r2SCAN meta-GGA gives KCu3Se2 (space group P-3m1) an optical dielectric constant calculated with r2SCAN of 5.96. r2SCAN meta-GGA gives Ge$_5$S$_{18}$ (space group P2) an optical dielectric constant calculated with r2SCAN of 4.70. r2SCAN meta-GGA gives columbite-type SnO$_2$ an optical dielectric constant calculated with r2SCAN of 4.21. Measurements on SnO2 (rutile, P42/mnm) find an electronic permittivity of 3.9. r2SCAN meta-GGA gives α-V2O5 (space group Pmmn) an optical dielectric constant calculated with r2SCAN of 5.15. Measurements on it find an electronic permittivity of 4.